Computed values

Crystal; Symmetry; Theory; Lowest zone-center optical phonon frequency (negative if imaginary) [cm-1]
HfZrCo2B6; C2/m; GGA-PBEsol; 148.9